First-principles data

compound; system; method; remark; result
amorphous In-Ga oxide (In:Ga = 1:2); "O atom (bonded to 2 In and 1 Ga; 3.47 Å from the defect) at interstitial H (charge -1; as H on metal; nearest metals Ga at 1.5 Å, Ga at 2.8 Å, Ga at 3.0 Å, Ga at 3.3 Å and In at 3.4 Å)"; r2SCAN meta-GGA; "not checked against measurements; a learned potential made the glass; usually not the lowest form at this charge; without the cell's charged background, about 0.2 eV higher per unit of positive charge; with the core hole its sign may differ"; "initial-state O 1s binding-energy shift (relative to its element's mean in the defect-free film) -0.30 eV; initial-state O 1s binding-energy shift (relative to the same atom without the defect) -0.15 eV"
amorphous phase of In-Ga-Zn-O with 1:4:1 cation stoichiometry; "O atom (of a hydroxyl; neighbours Ga at 1.91 Å (which has 4 O), Ga at 1.98 Å (4 O); H at 0.988 Å; 0.99 Å from the defect) at interstitial H (charge -1; as a hydroxyl; nearest metals Ga at 2.5 Å, Ga at 2.5 Å, Ga at 2.7 Å, Ga at 2.9 Å and Zn at 2.9 Å)"; r2SCAN meta-GGA; "not checked against measurements; a learned potential made the glass; metals trap two of the electrons, and in HSE06 such forms are almost never as stable as charge +1; includes a lasting rearrangement of the glass; without the cell's charged background, about 0.2 eV higher per unit of positive charge; with the core hole its sign may differ"; "initial-state O 1s binding-energy shift (relative to its element's mean in the defect-free film) 0.54 eV; initial-state O 1s binding-energy shift (relative to the same atom without the defect) 0.63 eV"
amorphous Ga2O3; "O atom (bonded to 3 Ga; 2.72 Å from the defect) at an O vacancy (charge 0; the missing O was bonded to 3 Ga; nearest metals Ga at 1.4 Å, Ga at 1.8 Å, Ga at 2.2 Å, Ga at 2.8 Å and Ga at 3.0 Å)"; r2SCAN meta-GGA; "not checked against measurements; a learned potential made the glass; with the core hole its sign may differ"; "initial-state O 1s binding-energy shift (relative to its element's mean in the defect-free film) 0.31 eV; initial-state O 1s binding-energy shift (relative to the same atom without the defect) 0.03 eV"
a-In-Zn-O (cation ratio In:Zn = 1:5); "O atom (bonded to 1 In and 4 Zn; 3.58 Å from the defect) at an O vacancy (charge +2; the missing O was bonded to 2 In and 2 Zn; nearest metals In at 2.4 Å, In at 2.5 Å, Zn at 2.6 Å, Zn at 2.6 Å and Zn at 3.4 Å)"; r2SCAN meta-GGA; "not checked against measurements; a learned potential made the glass; without the cell's charged background, about 0.2 eV higher per unit of positive charge; with the core hole its sign may differ"; "initial-state O 1s binding-energy shift (relative to its element's mean in the defect-free film) 0.01 eV; initial-state O 1s binding-energy shift (relative to the same atom without the defect) -0.01 eV"
a-Ga-Zn-O (cation ratio Ga:Zn = 1:2); "O atom (bonded to 1 Ga and 3 Zn; 3.57 Å from the defect) at interstitial H (charge -1; as a hydroxyl; nearest metals Ga at 2.3 Å, Zn at 2.4 Å, Ga at 2.6 Å, Ga at 2.7 Å and Zn at 2.8 Å)"; r2SCAN meta-GGA; "not checked against measurements; a learned potential made the glass; it may ionize in a larger cell; metals trap two of the electrons, and in HSE06 such forms are almost never as stable as charge +1; without the cell's charged background, about 0.2 eV higher per unit of positive charge; with the core hole its sign may differ"; "initial-state O 1s binding-energy shift (relative to its element's mean in the defect-free film) 0.80 eV; initial-state O 1s binding-energy shift (relative to the same atom without the defect) 0.04 eV"
a-Ga-Zn-O (cation ratio Ga:Zn = 5:1); "O atom (bonded to 3 Ga; 2.80 Å from the defect) at an O vacancy (charge +2; the missing O was bonded to 3 Ga; nearest metals Ga at 2.0 Å, Ga at 2.1 Å, Ga at 2.7 Å, Ga at 2.7 Å and Zn at 3.2 Å)"; r2SCAN meta-GGA; "not checked against measurements; a learned potential made the glass; without the cell's charged background, about 0.2 eV higher per unit of positive charge; with the core hole its sign may differ"; "initial-state O 1s binding-energy shift (relative to its element's mean in the defect-free film) 0.23 eV; initial-state O 1s binding-energy shift (relative to the same atom without the defect) 0.11 eV"
amorphous phase of In-Ga-Zn-O with 5:1:6 cation stoichiometry; O atom (neighbours Ga at 1.82 Å (which has 5 O), Zn at 1.94 Å (4 O), In at 2.10 Å (6 O)), defect-free, quenched sample 6; r2SCAN meta-GGA; "not checked against measurements; a learned potential made the glass"; initial-state O 1s binding-energy shift (relative to its element's mean in the defect-free film) -0.21 eV
a-In-Ga-O (cation ratio In:Ga = 3:1); "O atom (bonded to 1 In and 2 Ga; 3.83 Å from the defect) at interstitial H (charge -1; as a hydroxyl; nearest metals In at 2.5 Å, In at 2.6 Å, In at 2.8 Å, In at 3.0 Å and In at 3.3 Å)"; r2SCAN meta-GGA; "not checked against measurements; a learned potential made the glass; it may ionize in a larger cell; metals trap two of the electrons, and in HSE06 such forms are almost never as stable as charge +1; without the cell's charged background, about 0.2 eV higher per unit of positive charge; with the core hole its sign may differ"; "initial-state O 1s binding-energy shift (relative to its element's mean in the defect-free film) 0.51 eV; initial-state O 1s binding-energy shift (relative to the same atom without the defect) 0.07 eV"
a-Ga-Zn-O (cation ratio Ga:Zn = 1:1); "O atom (bonded to 1 Ga and 3 Zn; 3.60 Å from the defect) at an O vacancy holding two H (charge +2; as one H on metal and a hydroxyl; the missing O was bonded to 2 Ga and 1 Zn; nearest metals Zn at 1.7 Å, Ga at 1.8 Å, Ga at 3.0 Å, Ga at 3.1 Å and Ga at 3.6 Å)"; r2SCAN meta-GGA; "not checked against measurements; a learned potential made the glass; includes a lasting rearrangement of the glass; without the cell's charged background, about 0.2 eV higher per unit of positive charge; with the core hole its sign may differ"; "initial-state O 1s binding-energy shift (relative to its element's mean in the defect-free film) 1.04 eV; initial-state O 1s binding-energy shift (relative to the same atom without the defect) 0.44 eV"
amorphous phase of In-Ga-Zn-O with 1:2:1 cation stoichiometry; "O atom (bonded to 1 In and 2 Ga; 3.86 Å from the defect) at interstitial H (charge -1; as H on metal; nearest metals In at 1.7 Å, Ga at 2.5 Å, Ga at 3.1 Å, Ga at 3.1 Å and In at 3.2 Å)"; r2SCAN meta-GGA; "not checked against measurements; a learned potential made the glass; usually not the lowest form at this charge; without the cell's charged background, about 0.2 eV higher per unit of positive charge; with the core hole its sign may differ"; "initial-state O 1s binding-energy shift (relative to its element's mean in the defect-free film) 0.22 eV; initial-state O 1s binding-energy shift (relative to the same atom without the defect) -0.09 eV"
amorphous Ga-Zn oxide (Ga:Zn = 2:1); "O atom (bonded to 2 Ga and 1 Zn; 3.00 Å from the defect) at an O vacancy (charge 0; the missing O was bonded to 3 Ga; nearest metals Ga at 1.4 Å, Ga at 1.6 Å, Ga at 2.0 Å, Zn at 3.4 Å and Ga at 3.5 Å)"; r2SCAN meta-GGA; "not checked against measurements; a learned potential made the glass; with the core hole its sign may differ"; "initial-state O 1s binding-energy shift (relative to its element's mean in the defect-free film) 0.12 eV; initial-state O 1s binding-energy shift (relative to the same atom without the defect) 0.10 eV"
amorphous In-Ga oxide (In:Ga = 1:1); "O atom (bonded to 3 In; to 3 In and 1 Ga without the defect; 3.65 Å from the defect) at an O vacancy holding one H (charge -1; as H on metal; the missing O was bonded to 3 In and 1 Ga; nearest metals Ga at 1.7 Å, In at 2.0 Å, In at 2.4 Å, In at 2.7 Å and In at 2.9 Å)"; r2SCAN meta-GGA; "not checked against measurements; a learned potential made the glass; the structure isn't a minimum in HSE06; it may ionize in a larger cell; metals trap two of the electrons, and in HSE06 such forms are almost never as stable as charge +1; without the cell's charged background, about 0.2 eV higher per unit of positive charge; with the core hole its sign may differ"; "initial-state O 1s binding-energy shift (relative to its element's mean in the defect-free film) 0.14 eV; initial-state O 1s binding-energy shift (relative to the same atom without the defect) -0.01 eV"
low-density a-InGaZnO4 (ρ = 4.75 g/cm³); "O atom (bonded to 1 In and 2 Ga; 3.42 Å from the defect) at an O vacancy (charge +2; the missing O was bonded to 1 In, 1 Ga and 2 Zn; nearest metals Zn at 1.9 Å, Ga at 2.2 Å, In at 2.6 Å, Zn at 2.7 Å and Zn at 3.0 Å)"; r2SCAN meta-GGA; "not checked against measurements; a learned potential made the glass; includes a lasting rearrangement of the glass; without the cell's charged background, about 0.2 eV higher per unit of positive charge; with the core hole its sign may differ"; "initial-state O 1s binding-energy shift (relative to its element's mean in the defect-free film) 0.16 eV; initial-state O 1s binding-energy shift (relative to the same atom without the defect) -0.21 eV"
a-In-Ga-O (cation ratio In:Ga = 1:5); "O atom (bonded to 1 In and 2 Ga; 2.55 Å from the defect) at an O vacancy with one H 2.8 Å away (charge -1; as H on metal; the missing O was bonded to 3 Ga; the metals nearest to the vacant site are Ga at 1.5 Å, Ga at 1.7 Å, Ga at 2.2 Å, Ga at 3.2 Å and Ga at 3.3 Å)"; r2SCAN meta-GGA; "not checked against measurements; a learned potential made the glass; metals trap two of the electrons, and in HSE06 such forms are almost never as stable as charge +1; without the cell's charged background, about 0.2 eV higher per unit of positive charge; with the core hole its sign may differ"; "initial-state O 1s binding-energy shift (relative to its element's mean in the defect-free film) -0.24 eV; initial-state O 1s binding-energy shift (relative to the same atom without the defect) 0.35 eV"
amorphous phase of In-Ga-Zn-O with 1:1:2 cation stoichiometry; "O atom (bonded to 1 In and 3 Zn; 3.06 Å from the defect) at interstitial H (charge -1; as H on metal; nearest metals Zn at 1.7 Å, Zn at 1.8 Å, Zn at 2.8 Å, Zn at 3.0 Å and In at 3.0 Å)"; r2SCAN meta-GGA; "not checked against measurements; a learned potential made the glass; usually not the lowest form at this charge; without the cell's charged background, about 0.2 eV higher per unit of positive charge; with the core hole its sign may differ"; "initial-state O 1s binding-energy shift (relative to its element's mean in the defect-free film) -0.35 eV; initial-state O 1s binding-energy shift (relative to the same atom without the defect) -0.23 eV"
amorphous In-Ga oxide (In:Ga = 2:1); "O atom (bonded to 4 In; to 4 In and 1 Ga without the defect; 2.60 Å from the defect) at an O vacancy with one H 4.1 Å away (charge -1; as H on metal; the missing O was bonded to 1 In and 2 Ga; the metals nearest to the vacant site are In at 1.6 Å, In at 1.6 Å, In at 2.9 Å, In at 3.2 Å and Ga at 3.5 Å)"; r2SCAN meta-GGA; "not checked against measurements; a learned potential made the glass; metals trap two of the electrons, and in HSE06 such forms are almost never as stable as charge +1; without the cell's charged background, about 0.2 eV higher per unit of positive charge; with the core hole its sign may differ"; "initial-state O 1s binding-energy shift (relative to its element's mean in the defect-free film) -0.64 eV; initial-state O 1s binding-energy shift (relative to the same atom without the defect) -0.22 eV"